Simulation summary

C49-TiSi₂
functional: PBEsol+DMFT
largest screened d-shell local moment in the paramagnetic phase: 0.051 Bohr magnetons
largest instantaneous d-shell magnetic moment: 1.633 Bohr magnetons
effective mass enhancement: 1.100

orthorhombic NiZr₃O [Cmcm, no. 63], under biaxial strain of +1% in the (001) plane
functional: PBEsol+DMFT
largest screened d-shell local moment in the paramagnetic phase: 0.055 Bohr magnetons
largest instantaneous d-shell magnetic moment: 1.060 Bohr magnetons
effective mass enhancement: 1.059

tetragonal NiRu [P4/nmm, no. 129]
functional: PBEsol+DMFT
largest screened d-shell local moment in the paramagnetic phase: 0.159 Bohr magnetons
largest instantaneous d-shell magnetic moment: 1.587 Bohr magnetons
effective mass enhancement: 1.508

trigonal TiHf₂GeC₄ [P3m1, no. 156], cell parameters taken from Hf₂TiSiC₄
functional: PBEsol+DMFT
largest screened d-shell local moment in the paramagnetic phase: 0.038 Bohr magnetons
largest instantaneous d-shell magnetic moment: 1.465 Bohr magnetons